DFT results

formula & space group & theory & result \\
\hline
monoclinic Ge1 In2 S4 & #12 & DFT-HSE06 & computed band gap 1.16 eV \\
tetragonal F1 Ge1 H5 Rb2 & #107 & PET-MAD-S 1.6 (machine-learned potential) & lowest optical phonon at the zone centre (negative if imaginary) 63.97 cm⁻¹ \\